Simulation summary

compound	theory	remark	log10 of the upper-bound rate coefficient in s⁻¹ (300 °C, 100 Pa N2 buffer gas)
gas-phase reaction CH2CCH2 → CH2CCH + H	a collision-limit estimate on CCSD(T)//PBE0-D3(BJ) with Lindemann falloff	not checked against measurements	-18.0
gas-phase reaction NbF3 → NbF2 + F	a collision-limit estimate on ωB97M(2)//PBE0-D3(BJ) with Lindemann falloff	not checked against measurements; a ground state's spin is unsure	-35.6